Calculated properties

a-HfO2 surface after ligand exchange of 5.0 OH/nm² by Cl, starting from 6.7 OH/nm², reaction OH(surface) + 1/2 Cl2(g) → Cl(surface) + 1/2 O2(g) + 1/2 H2(g), 1.20 nm² cell; RPBE//r²SCAN+rVV10 (remark: not checked against measurements; a rebuilt layer, which a real surface needn't reach; one patch of a glass that a learned potential made); average reaction energy from zero to this coverage 1.23 eV
initially bare Al(111), after adsorbing 4.8 Br per nm², reaction Br(g) → Br(surface), 0.83 nm² cell; RPBE//r²SCAN+rVV10 (remark: r2SCAN+rVV10 missed its lab check; a rebuilt layer, which a real surface needn't reach); average reaction energy from zero to this coverage -2.56 eV